First-principles data

DFT-r2SCAN predicts that an O atom (bonded to 2 In and 2 Zn; 3.70 Å from the defect) at an O vacancy (charge +2; the missing O was bonded to 1 In, 1 Ga and 1 Zn; nearest metals Ga at 2.2 Å, In at 2.3 Å, Zn at 2.3 Å, Zn at 2.7 Å and Zn at 3.2 Å) in amorphous InGaZnO₄ generated with a cooling rate of 3 K/ps (remark: not checked against measurements; a learned potential made the glass; without the cell's charged background, about 0.2 eV higher per unit of positive charge; with the core hole its sign may differ) has an initial-state O 1s binding-energy shift (relative to its element's mean in the defect-free film) of 0.00 eV and an initial-state O 1s binding-energy shift (relative to the same atom without the defect) of 0.03 eV.